First-principles data

The (10-10) surface plane of CuIn6Sb2 (space group P-62m, No. 189) (20.4 Å film) was studied in DFT (PBEsol), where its WF equals 4.21 eV.

Within DFT-LDA, neutral V_Sb (site 3 of 3) in Ga6AlAs4Sb3 (space group Cm, No. 8) (42-atom cell) is found to have a calculated HOMO-LUMO gap of 0.000 eV.

Au_Cd (site 1 of 2) in Cd2HgSe3 (space group R3, No. 146) (1 in 8) was studied in DFT (PBEsol) (remark: doubtful), where its net spin magnetic moment per cell equals 0.490 μ_B and its largest atomic spin magnetic moment equals 0.089 μ_B.

Within PET-OMat-S (machine-learned potential), MnFe3Pt4Ni5 (space group Cm, No. 8) is found to have a cell volume per atom of 12.9 A^3/atom.

Neutral Zr_Cu in HfZr2Cu (space group P4/mmm, No. 123) (32-atom cell, from the pure elements) was studied in DFT (PBEsol), where its ΔE_f equals 1.65 eV.

Within r2SCAN+D3(BJ), Cd substituting for Cu in SrCuO2 (space group Cmcm) (1 in 8) is found to have a density of states N(E) averaged over approximately E_F ± 0.4 eV of 0.214 states/eV per atom.

The (110) surface plane of Mg5Zn (space group P4/mmm, No. 123) (8.9 Å film) was studied in rev-vdW-DF2 (remark: doubtful: it includes the strain energy of another functional's geometry), where its γ_surf equals 0.74 J m⁻².

Within rSCAN, In_Hf (next to 6 S) in a sheet of Hf2SnS5Se (1 in 6) (remark: doubtful) is found to have a WF of 6.82 eV.

Within r2SCAN meta-GGA, a thin (0001)-oriented layer of NiCu2Al2 (about 10 Å thick (on the ordered crystal's own axes)) is found to have a density of states N(E) averaged over approximately E_F ± 0.2 eV of 0.595 states/eV per atom.

Within AM05, the (11-20) surface plane of MgHg2ZnS4 (space group R3m, No. 160) (10.1 Å film) is found to have an electron affinity χ of 4.09 eV.

Cu_Fe in Sc3Fe2Co7 (space group R-3m, No. 166) (1 in 6) was studied in r2SCAN meta-GGA (remark: doubtful: it includes the strain energy of another functional's geometry), where its ΔE_sub equals 0.40 eV.

Within MACE-MPA-0 (machine-learned potential), Mg4La4N4SO3 (space group Cm, No. 8) is found to have a cell volume per atom of 17.8 A^3/atom.

Within DFT-LDA, the (110) surface plane of Ba4SbBr5 (space group C2/m, No. 12) (4.7 Å film) is found to have a VBM depth below vacuum of 4.20 eV.

Within PET-MAD-S 1.6 (machine-learned potential), Cu2In2Sb (space group C2/m, No. 12) is found to have a lowest zone-centre optic mode frequency (negative when imaginary) of 47.00 cm⁻¹.

Within SOGGA, CoPtIr2Ge2Si6 (space group Pm, No. 6) is found to have a cell volume per atom of 15.0 A^3/atom.

The (100) surface plane of CaMgSi2P4 (space group I-4, No. 82) (9.5 Å film) was studied in HSE06 hybrid DFT, where its VBM depth below vacuum equals 5.76 eV.

Within mTASK, a (010) film of SrSn2Se3 (about 11 Å thick (on the ordered crystal's own axes)) is found to have an electron affinity χ of 2.60 eV.

Within DFT-LDA, the (110) surface of Ta2AuAl (space group P4/mmm) (4.0 Å film) is found to have a density of states N(E) averaged over approximately E_F ± 0.2 eV of 0.731 states/eV per atom.

Within PET-OMat-S (machine-learned potential), Hf3ZrMn2GaSb2 (space group Amm2) (remark: not the ground state) is found to have a K_0 of 93 GPa.

Within r2SCAN meta-GGA, the (010) surface plane of Ir7Rh3 (space group C2/m, No. 12) (3.8 Å film) is found to have a γ_surf of 3.00 J m⁻².

In substituting for Tl in TlCuPSe3 (space group P21/c) (1 in 8) was studied in r2SCAN meta-GGA, where its calculated maximum gap around the Fermi energy equals 1.894 eV and its calculated HOMO-LUMO gap equals 1.894 eV.

Within DFT (PBEsol), the (010) surface plane of Pb3Sn2SeTe4 (space group Imm2, No. 44) (12.6 Å film) is found to have an electron affinity χ of 3.68 eV.

The (110) surface of MgScCu2 (space group Fm-3m) (6.7 Å film) was studied in HSE06 hybrid DFT, where its WF equals 3.56 eV.

Mn_Pd (4-fold site) in Pd6Ge2S (space group P-62m, No. 189) (16.7% Mn) was studied in DFT-LDA, where its density of states N(E) averaged over approximately E_F ± 0.4 eV equals 0.394 states/eV per atom, its spin polarization near E_F equals -21.99 %, its net spin magnetic moment per cell equals 1.742 μ_B and its largest atomic spin magnetic moment equals 2.012 μ_B.